Relaxed structures from a DFT study of the etch step (*N)SiF3 + HF(g) + H2O(g) → *NH + H2O(g) + SiF4(g) (HF breaking the last Si-N back bond, with H2O as the proton's relay; once the site has reacted with 2 HF) on β-Si3N4(0001) with 6.0 OH and 6.0 NH per nm²

They can include metastable forms, forms that only their symmetry keeps from distorting, and reference structures, such as a clean host or a free molecule. Many lattices were held, and may come from another functional. Learned potentials proposed many of the starting structures, and made any amorphous part.

A slab (4 F, 40 H, 60 N, 9 O and 45 Si atoms), relaxed in r2SCAN+rVV10 with the first 60 atoms held:
158
Lattice="13.1581 0 0 -6.5791 11.3953 0 0 0 25" pbc="T T F"
H 10.907 0.976 6
H 6.859 1.361 6
H 1.971 1.461 6
H 4.328 4.775 6
H 0.28 5.159 6
H 8.55 5.26 6
H -2.251 8.573 6
H 6.859 8.958 6
H 1.971 9.058 6
H 4.546 1.866 6.36
H -0.657 2.727 6.36
H 9.269 3.005 6.359
H -2.033 5.664 6.36
H 5.922 6.525 6.36
H 2.689 6.803 6.359
H 4.546 9.463 6.36
H -0.657 10.323 6.36
H -3.89 10.602 6.359
N 8.772 0 7.197
Si 10.487 0.212 7.197
Si 7.731 1.379 7.197
Si 1.52 2.207 7.197
N -0.203 2.392 7.197
N 4.609 2.426 7.197
N 8.752 2.779 7.197
N 2.193 3.798 7.197
Si 3.908 4.011 7.197
Si 1.152 5.177 7.197
Si 8.099 6.006 7.197
N -1.97 6.225 7.197
N 6.376 6.191 7.197
N 2.173 6.577 7.197
N -4.386 7.597 7.197
Si -2.672 7.809 7.197
Si 7.731 8.975 7.197
Si 1.52 9.804 7.197
N -0.203 9.989 7.197
N 4.609 10.023 7.197
N -4.406 10.375 7.197
N 4.386 0 8.649
N 10.985 1.02 8.649
N 1.97 1.372 8.649
N 6.783 1.406 8.649
Si 5.059 1.591 8.649
Si -1.152 2.42 8.649
Si 9.251 3.586 8.649
N -2.193 3.799 8.649
N 4.406 4.818 8.649
N 0.203 5.205 8.649
N 8.549 5.171 8.649
Si -1.52 5.389 8.649
Si 5.427 6.218 8.649
Si 2.672 7.384 8.649
N 4.386 7.597 8.649
N -2.173 8.617 8.649
N 1.97 8.969 8.649
N 6.782 9.003 8.649
Si 5.059 9.188 8.649
Si -1.152 10.017 8.649
Si -3.908 11.183 8.649
N 8.767 0.009 10.102
Si 10.485 0.201 10.091
Si 7.738 1.397 10.096
Si 1.499 2.209 10.095
N -0.223 2.398 10.098
N 4.63 2.42 10.093
N 8.76 2.798 10.1
Si 3.919 3.998 10.107
Si 1.163 5.185 10.107
Si 8.084 6.004 10.096
N -1.94 6.207 10.108
N 6.355 6.186 10.101
N 2.182 6.592 10.103
N -4.38 7.587 10.111
Si -2.659 7.791 10.099
Si 7.744 8.977 10.097
Si 1.507 9.818 10.094
N -0.218 9.991 10.096
N 4.621 10.016 10.094
N -4.386 10.372 10.097
N 2.201 3.797 10.172
N 10.963 1.009 11.531
N 2.009 1.338 11.463
N 6.793 1.435 11.546
Si 5.073 1.574 11.544
N 8.523 5.175 11.546
Si 2.666 7.438 11.549
N -2.156 8.587 11.548
N 1.965 9.009 11.544
Si -1.181 2.4 11.556
Si 9.241 3.604 11.566
N 4.392 4.817 11.573
N 0.239 5.154 11.574
Si -1.489 5.373 11.571
Si 5.407 6.235 11.558
N 4.391 7.623 11.644
N 6.811 9.009 11.552
Si 5.092 9.21 11.563
Si -1.149 9.99 11.566
Si -3.896 11.171 11.562
N 10.961 3.8 11.663
N -2.176 11.378 11.669
H 2.272 1.97 12.215
N 4.49 2.443 12.906
N 2.127 6.593 12.914
N 4.593 10.09 12.938
Si 10.457 0.241 13.012
Si 7.718 1.366 13.013
N -0.303 2.337 13.017
N 8.737 2.749 12.978
Si 8.132 6.033 13.003
N -2.002 6.24 12.973
N 6.421 6.239 12.962
Si -2.678 7.825 13.018
Si 7.742 8.979 13.024
Si 1.545 9.819 13.022
N -0.157 9.995 12.968
N -4.432 10.371 12.982
N 8.757 0.012 13.129
H 0.516 1.753 13.092
Si 3.951 4.057 13.06
Si 1.156 5.23 13.051
N -4.373 7.609 13.117
H 4.147 1.821 13.631
H 9.517 2.62 13.629
H -0.263 3.151 13.613
N 2.269 3.964 13.576
H -2.491 5.62 13.623
H 6.14 6.986 13.602
H -0.483 10.687 13.644
H -3.761 10.411 13.746
H 2.376 7.056 13.785
H 4.432 9.504 13.754
H 5.553 5.176 14.028
H 11.718 1.56 14.166
H 8.476 4.241 14.21
H -0.616 5.792 14.228
O 10.855 1.111 14.329
O 6.735 1.316 14.32
O 4.683 4.801 14.333
O 0.16 5.209 14.344
O 8.638 5.197 14.31
O -2.214 8.668 14.333
H -1.285 8.944 14.28
O 1.96 8.945 14.336
H 6.073 2.019 14.35
O 6.807 8.822 14.353
H 6.213 9.53 14.622
H 2.652 9.273 14.934
Si 2.096 3.456 15.189
F 3.235 2.391 15.491
F 0.76 2.71 15.543
H 4.282 6.036 15.501
F 4.259 9.102 15.673
H 4.233 8.117 15.88
O 4.13 6.74 16.172
F 2.285 4.589 16.274
H 3.35 6.461 16.663

A slab (3 F, 37 H, 60 N, 8 O and 45 Si atoms), relaxed in r2SCAN+rVV10 with the first 60 atoms held:
153
Lattice="13.1581 0 0 -6.5791 11.3953 0 0 0 25" pbc="T T F"
H 10.907 0.976 6
H 6.859 1.361 6
H 1.971 1.461 6
H 4.328 4.775 6
H 0.28 5.159 6
H 8.55 5.26 6
H -2.251 8.573 6
H 6.859 8.958 6
H 1.971 9.058 6
H 4.546 1.866 6.36
H -0.657 2.727 6.36
H 9.269 3.005 6.359
H -2.033 5.664 6.36
H 5.922 6.525 6.36
H 2.689 6.803 6.359
H 4.546 9.463 6.36
H -0.657 10.323 6.36
H -3.89 10.602 6.359
N 8.772 0 7.197
Si 10.487 0.212 7.197
Si 7.731 1.379 7.197
Si 1.52 2.207 7.197
N -0.203 2.392 7.197
N 4.609 2.426 7.197
N 8.752 2.779 7.197
N 2.193 3.798 7.197
Si 3.908 4.011 7.197
Si 1.152 5.177 7.197
Si 8.099 6.006 7.197
N -1.97 6.225 7.197
N 6.376 6.191 7.197
N 2.173 6.577 7.197
N -4.386 7.597 7.197
Si -2.672 7.809 7.197
Si 7.731 8.975 7.197
Si 1.52 9.804 7.197
N -0.203 9.989 7.197
N 4.609 10.023 7.197
N -4.406 10.375 7.197
N 4.386 0 8.649
N 10.985 1.02 8.649
N 1.97 1.372 8.649
N 6.783 1.406 8.649
Si 5.059 1.591 8.649
Si -1.152 2.42 8.649
Si 9.251 3.586 8.649
N -2.193 3.799 8.649
N 4.406 4.818 8.649
N 0.203 5.205 8.649
N 8.549 5.171 8.649
Si -1.52 5.389 8.649
Si 5.427 6.218 8.649
Si 2.672 7.384 8.649
N 4.386 7.597 8.649
N -2.173 8.617 8.649
N 1.97 8.969 8.649
N 6.782 9.003 8.649
Si 5.059 9.188 8.649
Si -1.152 10.017 8.649
Si -3.908 11.183 8.649
N 8.768 0.008 10.107
Si 10.488 0.199 10.092
Si 7.739 1.397 10.095
Si 1.5 2.21 10.096
N -0.224 2.397 10.1
N 4.629 2.42 10.091
N 8.762 2.797 10.102
Si 3.919 3.998 10.108
Si 1.161 5.184 10.107
Si 8.082 6.005 10.097
N -1.943 6.207 10.107
N 6.353 6.188 10.101
N 2.178 6.593 10.099
N -4.382 7.589 10.116
Si -2.66 7.791 10.1
Si 7.744 8.981 10.096
Si 1.507 9.817 10.092
N -0.217 9.988 10.099
N 4.617 10.012 10.094
N -4.384 10.373 10.096
N 2.199 3.798 10.169
N 10.976 0.997 11.538
N 2.011 1.341 11.463
N 6.793 1.435 11.544
Si 5.071 1.577 11.543
N 8.523 5.18 11.549
Si 2.667 7.422 11.548
N 1.964 8.998 11.544
N 6.808 9.024 11.547
Si -1.178 2.401 11.561
Si 9.242 3.611 11.565
N 4.393 4.812 11.57
N 0.238 5.167 11.574
Si -1.491 5.376 11.572
Si 5.408 6.225 11.564
N 4.387 7.617 11.648
N -2.156 8.586 11.551
Si 5.089 9.2 11.558
Si -1.153 9.988 11.566
Si -3.893 11.174 11.56
N 10.962 3.8 11.661
N -2.172 11.378 11.667
H 2.259 1.973 12.22
N 4.498 2.442 12.907
N 2.137 6.576 12.916
Si 10.453 0.235 13.013
Si 7.717 1.374 13.008
N -0.311 2.34 13.027
N 8.742 2.749 12.976
Si 8.123 6.036 13.009
N -2.015 6.241 12.969
N 6.422 6.247 12.955
Si -2.685 7.827 13.024
Si 7.739 8.981 13.022
Si 1.543 9.82 13
N -0.16 9.997 12.978
N 4.57 10.063 12.954
N -4.425 10.366 12.972
N 8.751 0.013 13.128
H 0.512 1.762 13.107
Si 3.953 4.058 13.067
Si 1.158 5.212 13.052
N -4.381 7.614 13.141
H 4.137 1.824 13.627
H 9.518 2.627 13.632
H -0.267 3.156 13.621
N 2.264 3.948 13.564
H -2.494 5.619 13.623
H 6.11 6.954 13.624
H 4.158 9.424 13.632
H -0.472 10.724 13.623
H -3.771 10.422 13.749
H 2.621 6.839 13.769
H 11.718 1.554 14.166
H 8.465 4.244 14.217
H 5.504 5.145 14.189
H -0.616 5.789 14.226
H -1.286 8.969 14.243
O 10.861 1.091 14.334
O 6.74 1.31 14.32
H 6.057 1.996 14.345
O 0.142 5.185 14.331
O 8.633 5.198 14.314
O -2.206 8.67 14.333
O 6.756 8.914 14.326
O 2.101 8.96 14.293
H 6.085 9.613 14.309
O 4.607 4.804 14.358
H 2.1 9.451 15.122
Si 2.123 3.476 15.2
F 3.257 2.399 15.489
F 0.789 2.709 15.542
F 2.29 4.617 16.263
